DFT results

Within r²SCAN+U, Mg2Cr2O7 (No. 2) is found to have a C11 of 162 GPa, a C12 of 64.0 GPa, a C13 of 61.2 GPa, a C22 of 145 GPa, a C23 of 53.6 GPa and a C33 of 171 GPa.
Within r²SCAN+rVV10, Ca4C3S (No. 160) is found to have a C11 of 99.2 GPa, a C12 of 51.6 GPa, a C13 of 14.5 GPa, a C33 of 98.2 GPa, a C44 of 10.3 GPa and a C14 of -1.3 GPa.
Within DFT-r2SCAN, HfOsGe (No. 189) is found to have a C11 of 379 GPa, a C12 of 148 GPa, a C13 of 161 GPa, a C33 of 317 GPa and a C44 of 117 GPa.
Within DFT-r2SCAN, Y2PtZn3 (No. 25) is found to have a C11 of 96.1 GPa, a C12 of 56.9 GPa, a C13 of 61.8 GPa, a C22 of 154 GPa, a C23 of 73.8 GPa and a C33 of 156 GPa.
Within DFT-r2SCAN, Sc4Mg3 (I4/mmm) is found to have a C11 of 103 GPa, a C12 of 7.1 GPa, a C13 of 40.6 GPa, a C33 of 65.8 GPa, a C44 of 57.1 GPa and a C66 of 18.5 GPa.
CaSb2 (calcium diantimonide) (No. 11) was studied in r²SCAN+rVV10, where its C11 equals 64.3 GPa, its C12 equals 34.7 GPa, its C13 equals 14.7 GPa, its C22 equals 77.2 GPa, its C23 equals 28.7 GPa and its C33 equals 57.9 GPa.
Within r²SCAN+U, Cu2Mn(PO4)2 (P1) is found to have a C44 of 40.9 GPa, a C55 of 38.5 GPa, a C66 of 62.9 GPa, a C14 of -20.2 GPa, a C15 of 30.9 GPa and a C16 of -17.6 GPa.
CaYRhPd (No. 99) was studied in DFT-r2SCAN, where its C11 equals 131 GPa, its C12 equals 50.1 GPa, its C13 equals 59.1 GPa, its C33 equals 108 GPa, its C44 equals 30.8 GPa and its C66 equals 30.0 GPa.